Calculated properties

When the surface reaction Ir(CH2CHCH2)3(ads) + O(ads) → Ir(CH2CHCH2)2(CH2CHCH)(ads) + OH(ads) on Ir(111) bearing 7.4 preadsorbed O per nm² (slab area 1.61 × 10⁻¹⁴ cm² per cell) is calculated with rev-vdW-DF2 (remark: the barrier may be far too high, as the path may not begin at the reactant's lowest pose), the C-H separation at the saddle point for the dissociating bond is 1.29 Å, the H···O distance in the TS geometry (bond making) is 1.39 Å, the magnitude of the TS imaginary frequency with the slab atoms held fixed is 1141 cm⁻¹, the Q_ads^TS (Bader, net) is -0.24 e and the ZPE difference between transition state and initial state is -0.19 eV.